First-principles data

DD-PBE0 on HSE06 geometries gives an Agᵢ center in quartz (silica) in No. 154 (charge 0, spin 1/2, about C2 symmetry, nucleus: O with 2 Si at 1.62 Å, 4.57 Å from the atom with the most spin, mean of 2 alike) (remark: this charge is never the stable one) a ¹⁷O isotropic hyperfine coupling constant of -4.58 MHz, an anisotropic part b of the ¹⁷O hyperfine interaction (A∥ = a_iso + 2b) of -0.98 MHz, an e²qQ/h for ¹⁷O of -4.89 MHz and a Voronoi atomic spin population ρ of 0.006 electrons.
ωB97M-V//r2SCAN+rVV10 gives the reaction In(CH3)* + 2 F* → In vacancy + InF2(CH3)(g) at a top In atom (originally bonded to 6 F) on InF₃(01-12) surface (1.17 nm² supercell) (remark: not checked against measurements) an E_des of the etch product of 3.62 eV.
harmonic transition-state theory on rev-vdW-DF2 gives the reaction RhCl(PF3)2* + H* → Rh(PF3)2* + HCl* on Rh(111) precovered with 12.7 H per nm² (1.57 nm² cell) (remark: this method missed its lab check on clean surfaces' barriers; may be too fast, as any rise to the separated fragments isn't counted) a log10 of the forward rate constant in site⁻¹ s⁻¹ at 200 °C and unit coverages of 0.8, a log10 of the forward rate constant in site⁻¹ s⁻¹ at 300 °C and unit coverages of 3.1 and a log10 of the forward rate constant in site⁻¹ s⁻¹ at 400 °C and unit coverages of 4.7.
CCSD(T)//ωB97X-D3(BJ) gives the gas-phase dissociation ZrF3(OH) → ZrF2(OH) + F (remark: not checked against measurements) a BDE at 0 K of 6.74 eV.
r2SCAN ΔSCF predicts that Ga_Al–N_O in alpha-alumina (charge -1, atom: N with 3 Al at 1.82 to 1.90 Å and 1 Ga at 1.83 Å, part of the defect) (remark: such values missed their lab check) has a N 1s binding energy minus that of nitrogen substituting for oxygen in charge state -1 of 0.37 eV, a N 1s initial-state CLS vs. N_O (q = -1) of 0.55 eV and a final-state contribution to the N 1s core-level shift relative to N on the O site in charge state -1 of -0.18 eV.
DFT (r2SCAN) gives a Zn atom (bonded to 5 O; to 4 O without the defect; 2.38 Å from the defect) at interstitial H (charge -1; as a hydroxyl; nearest metals Zn at 2.4 Å, Zn at 2.4 Å, Zn at 2.6 Å, Ga at 2.7 Å and Ga at 2.8 Å) in amorphous In-Ga-Zn oxide (In:Ga:Zn = 1:3:6) (remark: such values missed their lab check; a learned potential made the glass; metals trap two of the electrons, and in HSE06 such forms are almost never as stable as charge +1; includes a lasting rearrangement of the glass) a ⁶⁷Zn NMR quadrupolar coupling parameter C_Q of -10.4 MHz and an electric field gradient asymmetry parameter of 0.27.
PBE0-D3(BJ)/SMD//B3LYP-D4 predicts that the aqueous cleavage of the Ge-O bond of GeCl(OH)2-OGeH3 (a cluster model of GeO2) by water (3 further explicit waters, in pure water, associative path) (remark: this method missed its lab check) has a product-complex free energy at 25 °C, referenced to the free reactants of 10.2 kJ/mol.
r2SCAN+rVV10 predicts that the etch step *Zn + *OH + HF(g) → *Zn-F + H2O(g) (HF turning OH into H2O) on hydroxylated wurtzite ZnO(0001), with 5.6 bridging OH per nm² (1.08 nm² supercell) (remark: not checked against measurements; the polar slab has an unscreened field; the product is barely a minimum) has a final-state energy before desorption, relative to the separated reactants of -1.26 eV and a reaction energy of the product desorption step of 0.82 eV.
transition-state theory on rev-vdW-DF2//r2SCAN+rVV10 gives bis(ethylcyclopentadienyl)ruthenium adsorbed on bare WC(0001), ending in W (at a gas pressure of 10 Pa, in a 0.88 nm² simulation cell) (remark: not checked against measurements; crowded by its periodic images; the adsorbed molecule has a nearly broken bond) a log10 of the fractional coverage of physisorbed or chemisorbed intact molecules in equilibrium with the gas at 250 °C, not counting reactions of 0.0.
harmonic transition-state theory on RPBE//rev-vdW-DF2 predicts that decomposition of adsorbed CHOH to adsorbed CH and adsorbed OH on N/Ti-terminated TiN(100) has a log10(k_1/s⁻¹), forward step, T = 200 °C of 10.5, a log10(k_1/s⁻¹), forward step, T = 300 °C of 11.0, a log10(k_1/s⁻¹), forward step, T = 400 °C of 11.3 and a log₁₀(k_−1/s⁻¹), reverse step, per site with θ = 1 for each reacting adsorbate, T = 300 °C of 2.6.
HSE06 (relaxed in HSE06) gives one added water molecule (whole or as two hydroxyls) in amorphous In-Zn oxide (In:Zn = 1:1) (at a site beside a void where it rests at charge 0 as two hydroxyls, with O bonded to Zn at 1.91 Å, Zn at 2.03 Å, In at 2.34 Å, and O bonded to Zn at 1.97 Å, In at 2.23 Å, Zn at 2.29 Å) (remark: a learned potential made the glass; not checked against measurements, and a related check on crystals missed; one site in one model) an energy of the hydroxyl pair with respect to the undissociated molecule of -0.55 eV.
ωB97M-V/SMD//B3LYP-D4 predicts that the transformation of SiF₃(GeH₃) plus H₂O into SiF₃(OH) plus GeH₄ under aqueous conditions (in pure water, 1 M undissociated molecules, continuum solvation only) (remark: checked against only a few measurements) has a reaction free energy at 25 °C of -101.2 kJ/mol and an electronic energy of reaction of -85.3 kJ/mol.
HSE06 on r2SCAN geometries predicts that an O atom (bonded to 1 In, 1 Ga and 1 Zn; to 2 In, 1 Ga and 1 Zn without the defect; 2.92 Å from the defect) at an O vacancy (charge +2; the missing O was bonded to 1 In, 1 Ga and 1 Zn; nearest metals Zn at 2.3 Å, Zn at 2.8 Å, Ga at 3.0 Å, Ga at 3.0 Å and In at 3.2 Å) in amorphous InGaZnO₄ quenched at 3 K/ps (remark: such values missed their lab check; a learned potential made the glass) has a C_Q(¹⁷O) of 5.82 MHz.
r2SCAN+rVV10 predicts that a C atom (bonded to 3 H and Si; one of 9 alike) of gaseous tris(trimethylsilyl)antimony (Sb(SiMe3)3) (isolated gas-phase molecule) has a bond distance R(C–H) of 1.09 Å and a bond distance R(C–Si) of 1.88 Å.
r2SCAN+rVV10 predicts that wurtzite AlN containing 4.17 at.% chromium relative to total cations (σ = 0, single SQS configuration, Al₄₆Cr₂N₄₈) has a CN_eff(Al) of 4.0, a mean Al bond length of 1.890 Å, a CN_eff(Cr) of 4.0, a mean Cr bond length of 1.965 Å, a CN_eff(N) of 4.0 and a mean N bond length of 1.892 Å.
harmonic transition-state theory on optB88-vdW//rev-vdW-DF2 gives the reaction HCl* + O* → OH* + Cl* on Ni/Si-terminated NiSi(010) (axes b < a < c) (remark: the same calculation in rev-vdW-DF2 missed its lab check on barriers) a log10 of the forward rate constant in site⁻¹ s⁻¹ at 200 °C and unit coverages of 11.7, a log10 of the forward rate constant in site⁻¹ s⁻¹ at 300 °C and unit coverages of 11.6, a log10 of the forward rate constant in site⁻¹ s⁻¹ at 400 °C and unit coverages of 11.5 and a log₁₀(k_−1/s⁻¹), reverse step, per site with θ = 1 for each reacting adsorbate, T = 300 °C of 4.2.